First-principles data

## bare Co(0001), surface Co atom (bonded to 9 Co, and to B and Cl of the adsorbate; 0.1 Å above the adsorbate-free surface's top heavy atom; one of 3 alike) beside intact adsorbed BCl3, coverage 1.19 per nm²
r2SCAN ΔSCF on r2SCAN+rVV10 geometries results
remark: its lab check passed, but had no case like this; its calibration, in a metal, may not carry over; at best metastable, as a reacted form is lower; about the mean of a spin-split line
Co 2p3/2 binding energy (referenced to the Fermi level, calibrated to one measured line): 778.31 eV